SiC (carborundum) in P63mc (4H polytype, [2-1-13] uniaxial tension, all other stress components zero) was studied in DFT-r2SCAN, where its length of the most stretched Si–C bond at 12.5% tensile strain equals 2.100 angstrom, its length of the most stretched Si–C bond at 15% tensile strain equals 2.168 angstrom, its length of the most stretched Si–C bond at 16.5% tensile strain equals 2.214 angstrom, its length of the most stretched Si–C bond at 17.5% tensile strain equals 2.250 angstrom, its length of the most stretched Si–C bond at 18.8% tensile strain equals 2.302 angstrom and its length of the most stretched Si–C bond at 20% tensile strain equals 2.369 angstrom.